Computed values

Formula	Symmetry	Case	Method	Principal ¹³C hyperfine value (smallest in size) [MHz]	Principal ¹³C hyperfine value (middle in size) [MHz]	Principal ¹³C hyperfine value (largest in size) [MHz]	Core-polarization part of the isotropic ¹³C hyperfine coupling [MHz]
4H-SiC	P63mc	Mg on Si's site next to vanadium (V, which isn't a vacancy) on Si's site, 4H polytype, charge +1, spin 1, on the hexagonal site of Si and the quasi-cubic site of Si, about Cs symmetry, nucleus: C with 3 Si at 1.84 to 1.86 Å and 1 Mg at 2.13 Å, with the most spin, mean of 2 alike	HSE06	-2.40	-3.28	62.2	-25.3
cubic C	Fd-3m, no. 227	substitutional Pd, charge +1, spin 1/2, about C3v symmetry, nucleus: C with 4 C at 1.52 to 1.55 Å, 2.25 Å from the atom with the most spin, mean of 3 alike	HSE06	33.2	33.4	46.2	-3.61